Calculated properties

Compound	Symmetry	Case	Theory	Remark	Result
AlN	P63mc	As on Al's site at the inversion domain boundary of the type IDB* on (10-10), charge 0	HSE06 on r2SCAN geometries	not checked against measurements	segregation energy at the site closest to the fault plane (negative = bound) -0.149 eV
AlNi	#221	Pd substituting for Ni at the (110) antiphase boundary, with a shift of 1/2[1-11], after sliding sideways from the ideal structure	PBEsol on r2SCAN geometries	not checked against measurements	segregation energy at the site closest to the fault plane (negative = bound) -0.177 eV
one W dopant at a first-layer Pt lattice site of the Pt(111) slab	-	-	rev-vdW-DF2	this method missed its lab check on pure metals; reference state: run without spin, though it may be magnetic	segregation energy relative to the equivalent site 4.6 Å below the surface (negative if this site is favored) 1.08 eV
Al	#225	chromium replacing aluminum at the intrinsic stacking fault on the (111) plane	RPBE on r2SCAN geometries	not checked against measurements; the reference site may not be converged	segregation energy at the site closest to the fault plane (negative = bound) 0.052 eV; segregation energy at the lowest-energy site near the fault (negative = bound) -0.028 eV